Simulation summary

crystal	case	method	remark	s contribution to the local spin moment in the PAW sphere [electrons]	atomic p spin population (PAW sphere) [electrons]	atomic d spin population ρd within the PAW radius [electrons]
amorphous InGaZnO₄ quenched at 270 K/ps	Ga atom (neighbours O at 1.84, 1.85, 1.99 and 2.10 Å; nearest metal In at 2.98 Å; 2.04 Å from the defect) with the most spin in its sphere at an O vacancy (charge +1; the missing O was bonded to 2 In and 1 Ga; nearest metals Ga at 2.0 Å, In at 2.3 Å, In at 2.6 Å, Zn at 2.8 Å and In at 3.1 Å)	HSE06 on r2SCAN geometries	a learned potential made the glass; this form is never the stable one in HSE06	0.045	0.041	0.006